DFT results

SnNi₂Sc₂ (#65) by PET-OMat-S (machine-learned potential) => G_Hill 45.08 GPa, Hill-averaged Young's modulus 116.6 GPa, Poisson's ratio (Voigt–Reuss–Hill average) 0.293, vL (polycrystal) 4.992 km/s, aggregate shear-wave velocity VS 2.701 km/s, Debye temperature from elastic wave velocities 345.5 K